Simulation summary

With r²SCAN+rVV10, we obtain for the reaction O-H* + HfCl4 → O-HfCl3* + HCl on methylated amorphous SiO2 (a model of SiOCH), with 2.8 Si-CH3 and 1.4 OH per nm² (1.45 nm² cell) (remark: one patch of a glass that a learned potential made; the slab may have a lower form) a H-Cl distance at the transition state (a bond that the reaction forms) of 1.45 Å, a Hf-O distance at the transition state (a bond that the reaction forms) of 2.02 Å, a O-H distance at the transition state (a bond that the reaction breaks) of 1.35 Å, a Hf-Cl distance at the transition state (a bond that the reaction breaks) of 2.75 Å, a lower bound on the transition state's imaginary frequency of 437 cm-1 and a zero-point correction to the transition-state energy (relative to the separated reactants) of -0.12 eV.
With PBE0-D3(BJ)//ωB97X-D3(BJ), we obtain for the gas-phase dissociative ionization e⁻ + HfCpBr2 → HfBr2⁺ + Cp + 2 e⁻ (remark: not checked against measurements) a thermochemical threshold energy at 0 K of 12.02 eV.
Calculations on the gas-phase MoOCl4···Si(O)(OSiH3)2 prereaction complex leading to MoO(OSiCl(OSiH3)2)Cl3 (singlet; second reactant: a molecular model of a silanone, which is an Si=O; surface modeled: silica) with ωB97M-V//ωB97X-D3(BJ) (remark: not checked against measurements) yield an enthalpy at 298 K relative to the separated reactants of -72.0 kJ/mol.
With DFT-HSE06, we obtain for B on Hf's site in monoclinic HfO2 in P21/c (charge 0, spin 1/2, about C1 symmetry, nucleus: Hf with 7 O at 2.03 to 2.20 Å, 2.18 Å from the atom with the most spin) (remark: the isotropic part lacks core polarization) a principal ¹⁷⁷Hf hyperfine value (smallest in size) of -21.4 MHz, a principal ¹⁷⁷Hf hyperfine value (middle in size) of -22.8 MHz and a principal ¹⁷⁷Hf hyperfine value (largest in size) of -24.3 MHz.